Calculated properties

Mg<sub>4</sub>La<sub>2</sub>PdAu (space group Amm2) was studied in HSE06, where its density of states within about 0.4 eV of the Fermi level equals 0.490 states/eV per atom. Within GGA-PBEsol, V<sub>3</sub>Mo (space group Cmcm) is found to have an elastic Debye temperature of 349.7 K.